Simulation summary

PBEsol predicts that intermetallic CaZrIr2 (space group #123) has a formation energy per atom of -0.6 eV/atom.

HSE06 gives Ag12AlGa5 (space group P-62m) a formation energy per atom of -0.1 eV/atom.

LDA predicts that intermetallic Mg2PdBi (space group #123) (remark: doubtful: it includes the strain energy of another functional's geometry) has a formation energy per atom of -0.4 eV/atom.

HSE06 predicts that intermetallic V2FeGa (space group #40) (remark: doubtful: it includes the strain energy of another functional's geometry) has a formation energy per atom of 0.1 eV/atom.